Computed values

gas-phase reaction TaEtF4 → TaHF4 + C2H4 by ωB97M(2)//PBE0-D3(BJ) (remark: not checked against measurements; the saddle lies below the separated products) => ΔH‡ (298 K), one step 141.7 kJ mol⁻¹
gas-phase reaction SbH2(NEtMe) → SbH2(NHMe) + C2H4 by CCSD(T)//PBE0-D3(BJ) (remark: not checked against measurements) => ΔH‡ (298 K), one step 260.0 kJ mol⁻¹
slab model of the monoclinic HfO2 (-111) surface (P21/c, free-standing, 6 cation layers), bare, doped with 1 Ti for Hf per 44 Å² cell, dopants in the middle layers by PBEsol on r2SCAN+rVV10 geometries (remark: not checked against measurements) => solution energy relative to rutile TiO2 and monoclinic HfO2 0.280 eV per Ti, absolute change on doping in the vacuum-level difference between the two faces 0.10 eV
the reaction Ir(acac)3* → Ir(acac)2* + acac* on Ir(111), acac: acetylacetonate by harmonic transition-state theory on r2SCAN+rVV10//rev-vdW-DF2 (remark: the same calculation in rev-vdW-DF2 missed its lab check on barriers; the barrier may be far too high, as the path may not begin at the reactant's lowest pose; DFT didn't follow the whole path) => log10 kf(200 °C) in s⁻¹ -2.4, log10 kf(300 °C) in s⁻¹ 0.5, log10 kf(400 °C) in s⁻¹ 2.6, log10 of the site-normalized backward rate constant in s⁻¹ at unit coverages, 300 °C -9.8, common logarithm of the reaction probability per molecule striking the surface from the gas at 300 °C 0.0
the reaction Co(cyclo[CCHCHCHCH])* → Co* + cyclo[CCHCHCHCH]* on Si-terminated CoSi2(111) by harmonic transition-state theory on rev-vdW-DF2 (remark: this method missed its lab check on barriers; no saddle was found on the path) => log10 kf(200 °C) in s⁻¹ 3.5, log10 kf(300 °C) in s⁻¹ 5.5, log10 kf(400 °C) in s⁻¹ 6.9, log10 of the site-normalized backward rate constant in s⁻¹ at unit coverages, 300 °C 9.0
gaseous CHF3⁺, doublet, cation of: trifluoromethane by ωB97X-D3(BJ) => Hirshfeld atomic charge of C 0.40 e, Hirshfeld atomic charge of H 0.30 e, Hirshfeld atomic charge of each F 0.10 e, Hirshfeld atomic spin population of carbon 0.18, Hirshfeld atomic spin population of hydrogen 0.42, Hirshfeld spin population on each F atom 0.14
amorphous HfO2 surface with an OH density of 6.7 nm⁻², reaction O-H* + Ru(EtCp)2 → O-Ru(EtCp)* + EtCpH (Ru(EtCp)2 = bis(ethylcyclopentadienyl)ruthenium) at a full inhibitor layer of bis(dimethylamino)dimethylsilane (bound by SiMe2(NMe2)2 + H* → SiC4H12N* + C2H7N; 1.7 per nm²), A = 1.19 nm² per cell by r2SCAN+rVV10 (remark: not checked against measurements; a surface atom is drawn up, over an unknown barrier; an unconfirmed saddle; one patch of a glass that a learned potential made) => ΔE‡ relative to the separated reactants 3.07 eV, activation barrier relative to the adsorbed state 3.86 eV, transition-state energy difference between the inhibited and uninhibited surfaces (inhibited − uninhibited, each at its best site) 2.39 eV
amorphous InGaZnO4 (cooled at 3 K/ps), 11 O atoms (those within 4 Å of the defect) at interstitial H (charge -1; as H on metal; nearest metals In at 1.8 Å, Ga at 2.7 Å, Zn at 2.9 Å, Ga at 2.9 Å and In at 2.9 Å) by r2SCAN (remark: not checked against measurements; a learned potential made the glass; usually not the lowest form at this charge; includes a lasting rearrangement of the glass; without the cell's charged background, about 0.2 eV higher per unit of positive charge) => mean initial-state ΔEB(O 1s) relative to the same atoms with no defect 0.02 eV
an isolated pair of neutral K and Kr atoms, lowest electronic state found, head-on collision, by centre-of-mass energy by scalar-relativistic MP2 (remark: not checked against measurements) => distance of closest approach at 1000 eV 0.542 Å
(2×1)-reconstructed Si0.5Ge0.5(100) with each dimer atom capped by a single H, C atom (in C5H3F6O2; bonded to 3 F and C; one of 2 alike) of reacted hexafluoroacetylacetone (enol) (turned into C5H3F6O2 (with H from the slab, on Si)), adsorbed at an areal density of 0.82/nm² by HSE06 ΔSCF on r2SCAN+rVV10 geometries (remark: its lab check passed, but had no case like this; one random arrangement of the alloy; other products may be lower) => C 1s core-electron binding energy (CEBE) from the adsorbate-free substrate's vacuum level on a scale anchored to one measured line 297.25 eV
hydroxylated monoclinic ZrO2 (-111) surface with a bridging OH density of 4.5 nm⁻², reaction [C4H9S]* + Hf(NMe2)4 → NMe2* + [C4H9S]Hf(NMe2)3 (Hf(NMe2)4 = tetrakis(dimethylamido)hafnium) at a full inhibitor layer of butanethiol (bound by BuSH + OH* → C4H9S* + H2O; 3.0 per nm²), less one molecule per cell,, A = 1.33 nm², P = 10 Pa by transition-state theory on optB88-vdW//r2SCAN+rVV10 (remark: not checked against measurements; no saddle was found; the adsorbed product is only the whole precursor, with a bridging ligand; the products lie above the transition state; with estimated vibrations) => log10 of the net rate per site in s⁻¹ at 150 °C, for this reaction in the absence of competing ones -6.3, log10 of the net rate per site in s⁻¹ at 250 °C, for this reaction in the absence of competing ones -4.5, log10 of the net rate per site in s⁻¹ at 350 °C, for this reaction in the absence of competing ones -3.2
amorphous In-Zn mixed oxide with a molar In-to-Zn ratio of 1:3, O atom (bonded to 4 Zn; to 1 In and 3 Zn without the defect; 2.98 Å from the defect) at an O vacancy holding one H (charge +1; as H on metal; the missing O was bonded to 1 In and 3 Zn; nearest metals In at 1.9 Å, Zn at 2.0 Å, Zn at 2.0 Å, Zn at 2.3 Å and Zn at 3.4 Å) by r2SCAN (remark: not checked against measurements; a learned potential made the glass; includes a lasting rearrangement of the glass; without the cell's charged background, about 0.2 eV higher per unit of positive charge; with the core hole its sign may differ) => O 1s binding energy shift in the initial-state approximation, relative to the O mean in the pristine film -0.49 eV, O 1s binding energy shift without final-state effects, relative to the same atom in the absence of the defect -0.08 eV
lone Mo adatom on stepped Ru(0001) at the B step (triangular microfacet) by r2SCAN+rVV10 (remark: the slab's magnetism may be an artefact) => ΔE(terrace → step foot) -0.643 eV
diamond cubic Si in Fd-3m, substitutional Te impurity, 1×10²⁰ cm⁻³ of defects in the +2 charge state, neglecting phonon-carrier scattering by PBEsol (partly with r2SCAN force constants) + T-matrix and Boltzmann transport (remark: the same calculation in r2SCAN missed its lab check on dopants that give free carriers) => lattice thermal conductivity at 300 K with a boundary scattering length of 20 nm 11.8 W/m-K, lattice thermal conductivity at 300 K with a boundary scattering length of 100 nm 21.3 W/m-K, lattice thermal conductivity at 300 K with a boundary scattering length of 1000 nm 31.5 W/m-K
reaction of H3O⁺(aq) with the HfO2 model cluster Hf(OH)3-OHf(OH)3 that hydrolyzes the Hf–O bond, 1 further explicit water, etchant at 1 mol/L, hydrolysis by ωB97M-V/C-PCM//B3LYP-D4 (remark: this method missed its lab check; the metal has fewer neighbors than in many solids, so may react far more easily than its film; the metal may hold too few waters; with so few waters the separated reactants lie too high, so the etchant seems too reactive; ωB97M-V's barriers on metals are below measured ones; forms with a further bridge, which can be much lower, were left out) => Gibbs energy of activation at 25 °C taken as the largest increase from the reactants or any preceding minimum 81.5 kJ mol⁻¹, log₁₀(k_TST/s⁻¹) per bond (25 °C, [etchant] = 1 M) -1.5
α-cristobalite SiO2(101) with 4.9 single silanols per nm², N atom (in C4H13HfN2O; bonded to 2 C and Hf; one of 2 alike) of the adsorbed product of the step O-Hf(C5H5)(NMe2)2* + H2O → O-Hf(NMe2)2(OH)* + CpH (earlier: HfCp(NMe2)3 binds at O-H and loses NMe2 as HNMe2), coverage 0.61 per nm² by HSE06 ΔSCF on r2SCAN+rVV10 geometries (remark: not checked against measurements; the product may have lower forms) => binding-energy shift of the N 1s photoelectron line from that of N with 2 C and one Hf as bonded neighbours in the gaseous HfCp(NMe2)3 precursor 0.63 eV
a-Si3N4 surface bearing 4.3 NH2 groups and 4.3 NH groups per nm², reaction N-H* + MoF6 → N-MoF5* + HF, A = 1.16 nm², P = 10 Pa by transition-state theory on rev-vdW-DF2//r2SCAN+rVV10 (remark: this method missed its lab check on sticking probabilities; a lower path may exist; its edge-sharing tetrahedra may be unusually reactive; one patch of a glass that a learned potential made; the slab has a lower form) => log10 of the net rate per site in s⁻¹ at 150 °C, for this reaction in the absence of competing ones 2.8, log10 of the net rate per site in s⁻¹ at 250 °C, for this reaction in the absence of competing ones 2.0, log10 of the net rate per site in s⁻¹ at 350 °C, for this reaction in the absence of competing ones 1.4, log10 of the net rate per site in s⁻¹ at 450 °C, for this reaction in the absence of competing ones 1.0
interstitial O in non-crystalline In-Ga oxide of metal ratio In:Ga = 1:2, at a site where it relaxes in charge state 0 to a peroxide ion, with O–Ga bonds of 1.88 and 2.12 Å on one O and 2.00 and 2.01 Å on the other by HSE06 (remark: a learned potential made the glass; not checked against measurements, and a related check on crystals missed; a single hole may be bound too weakly; one site in one model; includes a lasting rearrangement of the glass) => acceptor level (0/-) below Ec 1.50 eV, double acceptor level (-/2-) below Ec 1.52 eV, acceptor level (0/-) above Ev 1.53 eV, double acceptor level (-/2-) above Ev 1.52 eV
SiH3Cl adsorbed on Ni/Si-terminated NiSi(010) (axes b < a < c) by rev-vdW-DF2 (remark: some starts fell apart, so it may be short-lived) => ΔE_ZPE upon adsorption 0 eV, net Bader charge of the adsorbate -0.11 e, work function change upon adsorption at one adsorbate per 1.16 nm² 0.03 eV, highest harmonic wavenumber of the adsorbate 2171 1/cm
3C-SiC, Au at the Si position, charge state 0, 3 unpaired spins, defect concentration 1e20 cm⁻³ by PBEsol (partly with r2SCAN force constants) + T-matrix and Boltzmann transport (remark: the same calculation in r2SCAN missed its lab check; leaves out scattering by the defect's spin or reorientation; from a small supercell, whose images affect the defect strongly) => 200 K lattice thermal conductivity 191 W/m-K, 400 K lattice thermal conductivity 137 W/m-K, 600 K lattice thermal conductivity 104 W/m-K
the reaction SiCl3CH3* → CH3* + SiCl3* on Si-terminated hexagonal MoSi2(10-11) by rev-vdW-DF2 (remark: this method missed its lab check) => activation barrier relative to the adsorbed reactant 2.14 eV, transition-state energy relative to the gas-phase reactant 1.67 eV
asymmetric 40.5° grain boundary (5 -14 3)/(-5 -13 6) (Σ23) in bcc W by RPBE (remark: not checked against measurements) => grain boundary energy 2.45 J m-2
aqueous half-reaction [CeF3(H2O)5]⁺ + e⁻ ⇌ [CeF3(H2O)3] + 2 H2O by PBE0-D3(BJ)/SMD//B3LYP-D4 with 12 explicit outer waters (remark: the method's mean absolute error on like measurements is 0.19 V) => standard redox potential (vs. SHE) 1.35 V
ordered Ge0.25Si0.75 in P-4m2, Li at the Ge position, ordered alloy by DD-RSH-CAM (remark: a charge may not be stable; this method missed its lab check) => minimum stable charge q_min -2 e